First-principles data

orthorhombic Sr₂CaO₃ (Fddd); r2SCAN + SOC; band gap Eg including spin-orbit coupling (r2SCAN): 3.85 eV
tetragonal RbAg₂Br₄ (P4₂/mmc); r2SCAN+rVV10; N_4d(EF) of Ag in states/(eV·Ag atom): 0.73; N_4p(EF) of Br in states/(eV·Br atom): 0.85
tetragonal Ba₃CoN₂F (P4/mmm); DFT-r2SCAN; single-crystal elastic constant C11: 98.7 GPa; single-crystal elastic constant C12: 49.6 GPa; single-crystal elastic constant C13: 24.4 GPa; single-crystal elastic constant C33: 191 GPa; single-crystal elastic constant C44: 18.5 GPa; single-crystal elastic constant C66: 43.7 GPa
cubic Cr₆AlSi (Pm3̄); DFT-r2SCAN; imaginary part of the dielectric constant due to interband transitions at 3 eV: 24; imaginary part of the dielectric constant due to interband transitions at 5 eV: 9.9